Computed values

BaPt4Pd8 (space group C2/m), neutral Pt-on-Pd antisite (14-fold site), 26-atom cell, from the pure elements / rMS-RPBEl (remark: doubtful: it includes the strain energy of another functional's geometry) / E_f 0.19 eV
Pd2AuSn (space group P4/mmm), neutral Pd-on-Sn antisite, 32-atom cell, from the pure elements / optPBE-vdW (remark: doubtful: it includes the strain energy of another functional's geometry) / E_f -0.02 eV